Calculated properties

clean W(110), reaction Ta(NMe2)5 → Ta(NMe2)4* + NMe2* (Ta(NMe2)5 = pentakis(dimethylamido)tantalum) at a full inhibitor layer of butanethiol (bound by BuSH → C4H9S* + ½ H2; 6.1 per nm²), surface cell area 1.48 nm², p = 10 Pa by transition-state theory on r2SCAN+rVV10 (remark: not checked against measurements; a surface atom is drawn up, over an unknown barrier; from a constrained structure, not a true saddle; its electronic state is in doubt; with estimated vibrations) → log10 of the prefactor of the reaction from the adsorbed state in s⁻¹ at 250 °C 9.6, decadic logarithm of the rate coefficient in s⁻¹ for reaction out of the adsorbed state at 250 °C -92.9